Relaxed structures from a DFT study of SiH3N(CH3)2 adsorbed on Si-terminated NbSi2(10-12) precovered with 9.1 Cl per nm²

They can include metastable forms and reference structures, such as a clean host or a free molecule. Learned potentials proposed many of the starting structures, and made any amorphous part.

A slab (C2Cl14H9NNb27Si61), relaxed in rev-vdW-DF2 with the first 45 atoms held:
114
Lattice="14.3393 0 0 -4.658 10.7008 0 0 0 30" pbc="T T F"
Si 10.837 1.617 6
Si 6.56 2.243 6.037
Si -0.275 5.184 6
Si 9.787 5.81 6.037
Si 2.952 8.751 6
Si -1.325 9.377 6.037
Si 13.782 0.504 6.487
Si 2.67 4.071 6.487
Si 5.897 7.638 6.487
Nb 8.364 0.541 6.881
Si 4.105 1.081 6.863
Nb 11.592 4.108 6.881
Si 7.332 4.648 6.863
Nb 0.479 7.674 6.881
Si 10.559 8.215 6.863
Nb 0.284 2.986 7.313
Nb 3.511 6.553 7.313
Nb 6.738 10.12 7.313
Nb 1.702 0.082 7.744
Nb 4.929 3.648 7.744
Nb 8.156 7.215 7.744
Si 9.119 3.031 7.763
Si -1.993 6.598 7.763
Si 1.234 10.165 7.763
Si 12.238 1.901 8.138
Si 1.126 5.468 8.138
Si 4.353 9.035 8.138
Si 6.803 2.023 8.588
Si 2.526 2.649 8.626
Si 10.03 5.59 8.588
Si 5.753 6.216 8.626
Si -1.082 9.157 8.588
Si 8.981 9.783 8.626
Si 9.748 0.911 9.076
Si -1.364 4.478 9.076
Si 1.863 8.045 9.076
Nb 4.331 0.947 9.47
Si 0.071 1.487 9.451
Nb 7.558 4.514 9.47
Si 3.298 5.054 9.451
Nb 10.785 8.081 9.47
Si 6.525 8.621 9.451
Nb 10.589 3.393 9.901
Nb -0.523 6.96 9.901
Nb 2.704 10.526 9.901
Si 5.094 3.455 10.311
Nb 0.892 4.02 10.289
Nb 4.135 7.633 10.293
Nb 12.004 0.493 10.356
Si 8.319 7.034 10.359
Si -2.8 10.591 10.367
Si 8.186 2.28 10.729
Si 11.403 5.863 10.72
Si 0.335 9.426 10.663
Si 2.768 2.387 11.214
Si 5.991 5.995 11.209
Si 1.733 6.64 11.224
Si 9.169 9.549 11.23
Si 4.966 10.228 11.242
Si 12.826 3.082 11.26
Si 8.943 4.882 11.643
Si -2.17 8.48 11.645
Si 5.716 1.406 11.74
Nb 0.342 1.397 11.958
Si 10.32 1.89 11.975
Nb 3.506 4.915 11.994
Nb 6.703 8.482 12.007
Si 2.577 8.893 12.069
Si -0.788 5.468 12.151
Nb 6.582 3.784 12.418
Nb 9.858 7.294 12.539
Nb 3.347 0.139 12.556
Si 1.132 4.393 12.844
Si 4.44 7.197 12.823
Nb 0.093 8.059 12.805
Nb 11.064 4.414 12.934
Si 12.461 0.703 12.964
Nb 8.085 0.885 12.98
Si 4.254 2.866 13.258
Si 7.418 6.28 13.283
Si -3.799 9.916 13.296
Si 1.136 10.341 13.309
Si -2.08 6.836 13.629
Si 8.749 3.429 13.775
Si 4.441 9.233 13.77
Cl 0.496 2.815 14.168
Cl 7.377 9.578 14.218
Si 2.842 5.682 14.256
Si 11.553 2.312 14.395
H 9.779 7.537 14.419
Cl 3.252 1.625 14.723
Cl -1.142 9.291 14.676
Cl 5.701 3.543 14.817
H 11.151 4.38 14.777
Si 10.279 5.956 14.858
Cl 1.36 7.175 14.893
Cl 9.796 1.004 15.011
Cl 6.562 0.412 15.151
H -1.13 4.833 15.332
Cl 6.864 6.501 15.326
Cl -4.137 10.367 15.386
N -2.378 6.568 15.529
Cl 4.372 8.787 15.836
Cl 8.511 3.563 15.924
C -1.471 5.533 16.102
H 9.533 5.927 16.136
Cl 3.16 5.031 16.195
Cl 12.371 2.16 16.339
H -3.285 8.363 16.26
H -0.597 6.035 16.541
C -2.609 7.574 16.599
H -1.999 4.969 16.885
H -1.661 8.018 16.93
H 11.268 7.046 17.45

A slab (C2Cl14H9NNb27Si61), relaxed in rev-vdW-DF2 with the first 45 atoms held:
114
Lattice="14.3393 0 0 -4.658 10.7008 0 0 0 30" pbc="T T F"
Si 10.837 1.617 6
Si 6.56 2.243 6.037
Si -0.275 5.184 6
Si 9.787 5.81 6.037
Si 2.952 8.751 6
Si -1.325 9.377 6.037
Si 13.782 0.504 6.487
Si 2.67 4.071 6.487
Si 5.897 7.638 6.487
Nb 8.364 0.541 6.881
Si 4.105 1.081 6.863
Nb 11.592 4.108 6.881
Si 7.332 4.648 6.863
Nb 0.479 7.674 6.881
Si 10.559 8.215 6.863
Nb 0.284 2.986 7.313
Nb 3.511 6.553 7.313
Nb 6.738 10.12 7.313
Nb 1.702 0.082 7.744
Nb 4.929 3.648 7.744
Nb 8.156 7.215 7.744
Si 9.119 3.031 7.763
Si -1.993 6.598 7.763
Si 1.234 10.165 7.763
Si 12.238 1.901 8.138
Si 1.126 5.468 8.138
Si 4.353 9.035 8.138
Si 6.803 2.023 8.588
Si 2.526 2.649 8.626
Si 10.03 5.59 8.588
Si 5.754 6.216 8.626
Si -1.082 9.157 8.588
Si 8.981 9.783 8.626
Si 9.748 0.911 9.076
Si -1.364 4.478 9.076
Si 1.863 8.045 9.076
Nb 4.331 0.947 9.47
Si 0.071 1.487 9.451
Nb 7.558 4.514 9.47
Si 3.298 5.054 9.451
Nb 10.785 8.081 9.47
Si 6.526 8.621 9.451
Nb 10.59 3.393 9.901
Nb -0.523 6.96 9.901
Nb 2.704 10.526 9.901
Nb 12.005 0.491 10.278
Nb 0.888 4.078 10.305
Si 8.328 7.002 10.322
Nb 4.13 7.596 10.286
Si -2.778 10.592 10.343
Si 5.093 3.449 10.369
Si 8.222 2.281 10.68
Si 11.414 5.847 10.724
Si 0.313 9.422 10.697
Si 12.867 3.13 11.232
Si 5.99 5.97 11.226
Si 1.721 6.652 11.212
Si 9.197 9.551 11.198
Si 4.951 10.219 11.223
Si 2.614 2.456 11.32
Si 5.711 1.327 11.686
Si 8.999 4.935 11.71
Si -2.15 8.494 11.664
Nb 0.225 1.358 12.045
Nb 3.551 5.003 11.991
Si -0.781 5.455 12.021
Nb 6.766 8.522 11.973
Si 10.486 1.827 12.084
Si 2.472 9.03 12.112
Nb 3.403 0.186 12.434
Nb 9.834 7.371 12.425
Nb 6.598 3.724 12.563
Si 12.263 0.232 12.811
Nb 7.952 0.894 12.815
Nb 0.036 7.963 12.837
Si 4.436 7.996 12.832
Nb 11.241 4.402 13.004
Si 4.181 2.769 13.098
Si 7.539 6.395 13.113
Si -3.67 9.907 13.131
Si 1.263 5.006 13.19
Si 8.973 3.15 13.334
Si -2.234 6.846 13.62
Si 1.12 10.196 13.669
Si 12.591 2.289 13.883
Si 0.724 2.929 14.037
Cl 4.017 6.361 14.151
Si 6.18 9.332 14.247
Cl 3.504 1.451 14.743
Cl 6.725 2.198 14.719
Cl 9.682 8.776 14.727
Cl 6.826 5.331 14.813
Cl 1.068 6.584 14.802
Cl 4.607 10.679 14.909
Cl -1.482 8.437 15.005
Cl 9.736 3.852 15.171
Cl -1.921 5.316 15.229
Cl 1.377 9.948 15.76
Cl 12.294 1.62 15.888
Cl 0.949 2.977 16.111
H 4.031 4.17 16.068
Cl 6.643 8.633 16.135
H 4.931 6.014 17.313
Si 4.331 4.655 17.466
H 2.457 6.702 17.808
H 1.097 5.548 17.852
H 5.297 3.688 18.065
C 2.018 5.869 18.377
N 2.977 4.786 18.52
H 1.592 3.209 18.912
C 2.5 3.681 19.333
H 3.275 2.908 19.424
H 1.723 6.255 19.37
H 2.248 4.035 20.35

A slab (C2Cl14H9NNb27Si61), relaxed in rev-vdW-DF2 with the first 45 atoms held:
114
Lattice="14.3393 0 0 -4.658 10.7008 0 0 0 30" pbc="T T F"
Si 10.837 1.617 6
Si 6.56 2.243 6.037
Si -0.275 5.184 6
Si 9.787 5.81 6.037
Si 2.952 8.751 6
Si -1.325 9.377 6.037
Si 13.782 0.504 6.487
Si 2.67 4.071 6.487
Si 5.897 7.638 6.487
Nb 8.364 0.541 6.881
Si 4.105 1.081 6.863
Nb 11.592 4.108 6.881
Si 7.332 4.648 6.863
Nb 0.479 7.674 6.881
Si 10.559 8.215 6.863
Nb 0.284 2.986 7.313
Nb 3.511 6.553 7.313
Nb 6.738 10.12 7.313
Nb 1.702 0.082 7.744
Nb 4.929 3.648 7.744
Nb 8.156 7.215 7.744
Si 9.119 3.031 7.763
Si -1.993 6.598 7.763
Si 1.234 10.165 7.763
Si 12.238 1.901 8.138
Si 1.126 5.468 8.138
Si 4.353 9.035 8.138
Si 6.803 2.023 8.588
Si 2.526 2.649 8.626
Si 10.03 5.59 8.588
Si 5.753 6.216 8.626
Si -1.082 9.157 8.588
Si 8.981 9.783 8.626
Si 9.748 0.911 9.076
Si -1.364 4.478 9.076
Si 1.863 8.045 9.076
Nb 4.331 0.947 9.47
Si 0.071 1.487 9.451
Nb 7.558 4.514 9.47
Si 3.298 5.054 9.451
Nb 10.785 8.081 9.47
Si 6.525 8.621 9.451
Nb 10.589 3.393 9.901
Nb -0.523 6.96 9.901
Nb 2.704 10.526 9.901
Nb 4.129 7.601 10.238
Nb 12.018 0.497 10.29
Si 5.082 3.454 10.344
Nb 0.887 4.018 10.273
Si 8.347 7.003 10.358
Si -2.797 10.604 10.365
Si 8.213 2.299 10.707
Si 11.41 5.87 10.669
Si 0.343 9.413 10.675
Si 12.843 3.072 11.195
Si 1.765 6.685 11.235
Si 9.179 9.547 11.236
Si 4.955 10.167 11.249
Si 2.728 2.419 11.259
Si 5.938 5.991 11.304
Si -2.164 8.473 11.631
Si 5.68 1.367 11.734
Si 8.889 4.88 11.75
Nb 0.248 1.384 11.982
Nb 6.774 8.494 12.006
Si 10.376 1.861 12.15
Nb 3.525 4.976 12.068
Si -0.787 5.453 12.072
Si 2.642 8.959 12.11
Nb 6.609 3.716 12.444
Nb 3.323 0.128 12.546
Nb 9.878 7.288 12.507
Si 12.252 0.273 12.829
Nb 7.996 0.863 12.834
Nb 11.158 4.451 12.803
Si 1.205 4.605 12.844
Si 4.402 7.55 12.838
Nb 0.087 8.032 12.814
Si 7.486 6.342 13.241
Si 4.258 2.899 13.292
Si -3.788 9.871 13.268
Si 1.122 10.285 13.341
Si -2.075 6.816 13.62
Si 8.935 3.162 13.741
Si 12.368 2.381 13.8
Cl 0.512 2.844 14.135
H 12.087 4.012 14.32
Si 6.376 9.295 14.304
H 9.779 7.195 14.484
Si 3.159 5.793 14.603
Cl 3.245 1.598 14.693
Cl -1.218 9.264 14.664
Cl 5.749 3.522 14.883
Si 10.388 5.717 14.877
Cl 1.409 7.252 14.888
Cl 4.683 10.486 14.859
Cl 6.42 0.414 15.177
H -0.854 4.931 15.305
Cl 7.378 6.023 15.31
Cl -4.28 10.251 15.31
N -2.324 6.484 15.513
Cl 12.275 1.944 15.856
Cl 8.871 2.906 15.86
Cl 4.38 6.928 15.928
Cl 2.445 4.487 16.138
C -1.333 5.528 16.087
H 9.785 5.478 16.215
H -3.372 8.204 16.233
Cl 7.107 9.133 16.223
H -0.551 6.096 16.607
C -2.645 7.467 16.583
H -1.834 4.853 16.8
H -1.735 7.978 16.925
H 11.261 6.904 17.427

A slab (Cl14Nb27Si60), relaxed in rev-vdW-DF2 with the first 45 atoms held:
101
Lattice="14.3393 0 0 -4.658 10.7008 0 0 0 30" pbc="T T F"
Si 10.837 1.617 6
Si 6.56 2.243 6.037
Si -0.275 5.184 6
Si 9.787 5.81 6.037
Si 2.952 8.751 6
Si -1.325 9.377 6.037
Si 13.782 0.504 6.487
Si 2.67 4.071 6.487
Si 5.897 7.638 6.487
Nb 8.364 0.541 6.881
Si 4.105 1.081 6.863
Nb 11.592 4.108 6.881
Si 7.332 4.648 6.863
Nb 0.479 7.674 6.881
Si 10.559 8.215 6.863
Nb 0.284 2.986 7.313
Nb 3.511 6.553 7.313
Nb 6.738 10.12 7.313
Nb 1.702 0.082 7.744
Nb 4.929 3.648 7.744
Nb 8.156 7.215 7.744
Si 9.119 3.031 7.763
Si -1.993 6.598 7.763
Si 1.234 10.165 7.763
Si 12.238 1.901 8.138
Si 1.126 5.468 8.138
Si 4.353 9.035 8.138
Si 6.803 2.023 8.588
Si 2.526 2.649 8.626
Si 10.03 5.59 8.588
Si 5.753 6.216 8.626
Si -1.082 9.157 8.588
Si 8.981 9.783 8.626
Si 9.748 0.911 9.076
Si -1.364 4.478 9.076
Si 1.863 8.045 9.076
Nb 4.331 0.947 9.47
Si 0.071 1.487 9.451
Nb 7.558 4.514 9.47
Si 3.298 5.054 9.451
Nb 10.785 8.081 9.47
Si 6.525 8.621 9.451
Nb 10.589 3.393 9.901
Nb -0.523 6.96 9.901
Nb 2.704 10.526 9.901
Nb 12.005 0.491 10.278
Nb 0.888 4.079 10.304
Si 8.328 7.002 10.322
Nb 4.13 7.595 10.288
Si -2.778 10.592 10.343
Si 5.094 3.449 10.368
Si 8.224 2.281 10.679
Si 11.413 5.847 10.723
Si 0.314 9.422 10.697
Si 12.867 3.13 11.233
Si 5.99 5.97 11.227
Si 1.721 6.652 11.211
Si 9.197 9.552 11.198
Si 4.952 10.217 11.225
Si 2.611 2.456 11.316
Si 5.714 1.325 11.682
Si 9 4.936 11.71
Si -2.15 8.495 11.663
Nb 0.226 1.359 12.047
Nb 3.551 5.003 11.991
Si -0.783 5.456 12.019
Nb 6.766 8.521 11.974
Si 10.486 1.827 12.083
Si 2.473 9.029 12.114
Nb 3.403 0.189 12.435
Nb 9.834 7.372 12.425
Nb 6.6 3.724 12.56
Si 12.265 0.232 12.811
Nb 7.954 0.894 12.813
Nb 0.036 7.963 12.836
Si 4.436 7.987 12.838
Nb 11.242 4.403 13.003
Si 4.186 2.765 13.083
Si 7.538 6.393 13.116
Si -3.67 9.908 13.132
Si 1.259 5.017 13.189
Si 8.975 3.15 13.332
Si -2.235 6.849 13.621
Si 1.12 10.198 13.667
Si 12.595 2.29 13.883
Si 0.729 2.938 14.037
Cl 4.015 6.351 14.164
Si 6.179 9.335 14.247
Cl 3.512 1.47 14.744
Cl 6.732 2.2 14.714
Cl 9.682 8.777 14.727
Cl 6.829 5.335 14.822
Cl 1.064 6.588 14.802
Cl 4.608 10.683 14.908
Cl -1.484 8.441 15.003
Cl 9.74 3.848 15.169
Cl -1.923 5.32 15.225
Cl 1.376 9.953 15.754
Cl 12.31 1.625 15.888
Cl 0.965 3.01 16.108
Cl 6.646 8.643 16.135
